{"formula": "reaction HI* → H* + I* on Ru(0001) precovered with 3.1 Me-amd per nm²", "case": "1.59 nm² cell, Me-amd: N,N'-dimethylacetamidinate", "xc": "rev-vdW-DF2", "remark": "not checked against measurements", "reaction energy at infinite separation of the adsorbed species [eV]": -2.36}
{"formula": "layered hexagonal (held flat) GaN with Mg on 16.7% of the cation sites and Zr on 16.7% of the cation sites", "case": "clamped to the wurtzite phase's (0001) plane at +2% biaxial strain, one quasi-random Ga32Mg8Zr8N48 cell", "xc": "DFT (PBEsol)", "remark": "not checked against measurements", "ΔE vs. wurtzite film [meV per formula unit]": 222.7}